| Formula | Symmetry | System | Method | Remark | Surface energy σ [J/m²] |
|---|---|---|---|---|---|
| MgYTl | P6̄2m | (101̄0) face, 6.5-Å-thick slab | SevenNet-0 (machine-learned potential) | - | 0.83 |
| WVO₄ | I4₁md | (110) face, 4.7-Å-thick slab | GGA-PBEsol | - | 1.39 |
| PtAu4Ag | Cmc21 | (010) surface, 7.4 Å film | r2SCAN meta-GGA | doubtful: the cells may differ in a second way, such as a distortion that only some of them made, so their differences needn't come from the stated change | 1.04 |
| SrCuNiP₂ | I4̄m2 | (100) face, 10.0-Å-thick slab | r2SCAN meta-GGA | - | 1.06 |
| La₆RhCo₂ | P3̄1m | (112̄0) face, 3.5-Å-thick slab | HSE06 hybrid DFT | doubtful: it includes the strain energy of another functional's geometry | 0.88 |
| NbNiSn | F4̄3m | (110) face, 10.5-Å-thick slab | MACE-MPA-0 (machine-learned potential) | - | 1.65 |
| Ti₄AuZnC₂ | P6̄m2 | (112̄0) face, 7.6-Å-thick slab | PET-OMAD-S (machine-learned potential) | - | 2.25 |
| Y₃C | R3̄m | (112̄0) face, 7.1-Å-thick slab | PET-OMAD-S (machine-learned potential) | - | 1.03 |
| Pb₃SnS₄ | R3̄m | (101̄0) face, 4.8-Å-thick slab | HSE06 hybrid DFT | - | 0.21 |
| GeSiO₄ | P2₁/c | (001) face, 4.7-Å-thick slab | AM05 | doubtful: it includes the strain energy of another functional's geometry | 1.19 |
| Zr₆SnBi₂ | P6̄2m | (101̄0) face, 20.0-Å-thick slab | r2SCAN meta-GGA | - | 1.36 |
| B₃PAsSb | Cm | (010) face, 3.4-Å-thick slab | PBEsol+D3(BJ) | doubtful: it includes the strain energy of another functional's geometry | 1.56 |
| RuCo₂Ni₂Al₅ | Amm2 | (010) face, 8.0-Å-thick slab | r2SCAN meta-GGA | doubtful: it includes the strain energy of another functional's geometry | 2.22 |
| TiMoAl2 | Imm2 | (010) surface, 10.5 Å film | mBEEF | doubtful: it includes the strain energy of another functional's geometry | 1.92 |
| ScBi₃Se₆ | P2₁/m | (010) face, 4.0-Å-thick slab | HSE06 hybrid DFT | doubtful: it includes the strain energy of another functional's geometry | 0.16 |
| Pd₅Te | C2/m | (010) face, 11.9-Å-thick slab | HSEsol | doubtful: it includes the strain energy of another functional's geometry | 1.55 |
| Ti₃Cu₂Al₄ | C2/m | (001) face, 20.3-Å-thick slab | PET-MAD-S 1.6 (machine-learned potential) | - | 1.79 |
| BaAgZn₂ | R3̄m | (112̄0) face, 4.5-Å-thick slab | HSE06 hybrid DFT | doubtful: it includes the strain energy of another functional's geometry | 0.61 |
| Ti₆PtGe₂ | P6̄2m | (101̄0) face, 18.6-Å-thick slab | r2SCAN meta-GGA | - | 2.22 |
| Y₂IrGe | P2₁/m | (100) face, 10.7-Å-thick slab | r2SCAN meta-GGA | - | 1.19 |
| Ba₂PdGa₂ | C2/m | (010) face, 8.6-Å-thick slab | PET-MAD-S 1.6 (machine-learned potential) | - | 0.66 |
| HfZrTi₂N₄ | P4mm | (110) face, 8.8-Å-thick slab | PET-MAD-S 1.6 (machine-learned potential) | - | 1.31 |
| Hf₂TaIr | P4/mmm | (110) face, 4.6-Å-thick slab | GGA-PBEsol | - | 1.96 |
| RhIn₂ | Fm3̄m | (111) face, 10.9-Å-thick slab | GGA-PBEsol | - | 0.95 |
| HfTa₂NbN₄ | P3m1 | (112̄0) face, 4.5-Å-thick slab | mBEEF | doubtful: it includes the strain energy of another functional's geometry | 2.30 |
| Sc₅Au₄In | P4/mmm | (101) face, 9.9-Å-thick slab | HSE06 hybrid DFT | doubtful: it includes the strain energy of another functional's geometry | 1.46 |
| Ba2InTe4 | P21/m | (100) surface, 7.8 Å film | HISS | doubtful: it includes the strain energy of another functional's geometry | 0.36 |
| YPdAuAg | I4̄m2 | (100) face, 8.3-Å-thick slab | GGA-PBEsol | - | 1.34 |
| Ta₅Nb₂ | I4/mmm | (001) face, 11.5-Å-thick slab | GGA-PBEsol | - | 2.61 |
| rutile HfO₂ | P4₂/mnm | (001) face, 8.0-Å-thick slab | GGA-PBEsol | - | 2.19 |
| SnSi8C | Cm | (010) surface, 5.6 Å film | PET-MAD-S 1.6 (machine-learned potential) | - | 1.28 |
| Ca₂In₂Bi₃ | C2/m | (001) face, 10.5-Å-thick slab | r2SCAN+D3(BJ)+SOC | doubtful: it includes the strain energy of another functional's geometry | 0.50 |